DFT results

Calculations on a regular C-C bond with added N near the interface of SiO2 on the polar faces of 4H-SiC (model 4) (1.1 Å into the 4H-SiC from interface 1, the Si face, (0001), of 4H-SiC against SiO2) with TASK (remark: one site in one model; one charge is only metastable; the passivant doesn't stay bonded at the defect; the defect moves or rebonds away from this site; includes a wider rearrangement of the stack; the same calculation in HSE06 missed its lab check) yield an E(+2/+1) − EV in terms of the 4H-SiC valence band edge of -1.14 eV.